Simulation summary

CdAg5 (F-43m) by HSE -> formation energy 0.09 eV/atom
Zr3Co6Al2In (Immm) by r2SCAN+rVV10 -> formation energy -0.43 eV/atom
Zr3S2Se4 (P3m1) by LDA -> formation energy -1.46 eV/atom
Ti4SiO (P2/m) by r²SCAN -> formation energy -1.03 eV/atom
Ni2CuZn5 (I4/mmm) by HSE -> formation energy -0.16 eV/atom
IrRhZnGa (F-43m) by r2SCAN-L -> formation energy -0.50 eV/atom
RaSrMgMoO6 (F-43m) by r2SCAN+D3(BJ) -> formation energy -2.88 eV/atom
Ba2ZnSn (Fm-3m) by HSE -> formation energy -0.50 eV/atom
SrRh2SiAs (I4mm) by LDA -> formation energy -0.92 eV/atom
Al3P2As (C222) by GGA-PBEsol -> formation energy -0.53 eV/atom
CdRuPdIn (F-43m) by HSE -> formation energy -0.24 eV/atom
Ca4Mg4SeSTe6 (Pm) by optB86b-vdW (remark: doubtful: it includes the strain energy of another functional's geometry) -> formation energy -1.29 eV/atom
Si2GeSn (Cm) by GGA-PBEsol -> formation energy 0.18 eV/atom
Ca4ZnCdAs4 (Cm) by LDA (remark: doubtful: it includes the strain energy of another functional's geometry) -> formation energy -1.01 eV/atom
Ta2WAl9 (Fmmm) by MACE-MPA-0 (machine-learned potential) -> formation energy -0.28 eV/atom
NbNi2Ag (P4/mmm) by r²SCAN -> formation energy 0.06 eV/atom
K2ScO6Cl (Fm-3m) by optB88-vdW -> formation energy -1.23 eV/atom
TaSe2H (R3m) by RPA@r2SCAN -> formation energy -0.82 eV/atom
ScPt2Sn (P4/mmm) by OFR2 -> formation energy -0.84 eV/atom
TiTaW2Si2 (Fmm2) by HSE -> formation energy -0.45 eV/atom
LuGaSe2 (R-3m) by GGA-PBEsol -> formation energy -1.18 eV/atom
Na3Ca3P2Sb (P-62m) by mBEEF -> formation energy -0.88 eV/atom
Li3AgBr4 (I-42m) by r²SCAN -> formation energy -1.50 eV/atom
ScInSb2Te6 (R3m) by optB88-vdW (remark: doubtful: it includes the strain energy of another functional's geometry) -> formation energy -0.42 eV/atom
Hf2RuRh (Fm-3m) by PET-OMat-S (machine-learned potential) -> formation energy -0.81 eV/atom
RuRhZnSn (F-43m) by MACE-MPA-0 (machine-learned potential) -> formation energy -0.31 eV/atom
BaSr3Zn2 (P4mm) by optB88-vdW -> formation energy -0.21 eV/atom
TaNbRuN3 (Amm2) by PET-OMAD-S (machine-learned potential) -> formation energy -0.70 eV/atom
InTl2 (I4/mmm) by r²SCAN -> formation energy 0.01 eV/atom
SrPbSSe (P4/mmm) by RPA@r2SCAN -> formation energy -1.54 eV/atom
Ca2LaO2 (R-3m) by LDA (remark: doubtful: it includes the strain energy of another functional's geometry) -> formation energy -2.45 eV/atom
InAlPAs (R3m) by r²SCAN -> formation energy -0.51 eV/atom